DFT results

* Hf2FeZn (P4/mmm, tetragonal): r2SCAN meta-GGA resistivity–mean free path product along the worst axis 17.8 ×10⁻¹⁶ Ω m², transport spin polarization 49 %
* ordered TiFePtGa0.5Al0.5 (P-4m2, tetragonal): r2SCAN meta-GGA resistivity–mean free path product along the worst axis 22.9 ×10⁻¹⁶ Ω m²
* ZrNb2Al (P4/mmm, tetragonal): r2SCAN meta-GGA resistivity–mean free path product along the worst axis 12.0 ×10⁻¹⁶ Ω m²
* Ca13Rh2 (P-1): r2SCAN meta-GGA resistivity–mean free path product along the worst axis 27.9 ×10⁻¹⁶ Ω m²
* YSc2Ag2 (P4/mbm, tetragonal): r2SCAN meta-GGA resistivity–mean free path product along the worst axis 22.1 ×10⁻¹⁶ Ω m², transport spin polarization -9 %
* V5RhPt4 (P4/mmm): r2SCAN meta-GGA resistivity–mean free path product along the worst axis 15.0 ×10⁻¹⁶ Ω m²
* Ca3AgGa (Cmcm): r2SCAN meta-GGA resistivity–mean free path product along the worst axis 23.1 ×10⁻¹⁶ Ω m²
* RhSnIrO6 (P42nm, tetragonal): r2SCAN meta-GGA resistivity–mean free path product along the worst axis 622 ×10⁻¹⁶ Ω m²